Computed values

Task: estimate the r²SCAN+U result for Mg2NbVO6 [R3].
Answer: magnetic moment 0.00 μ_B/atom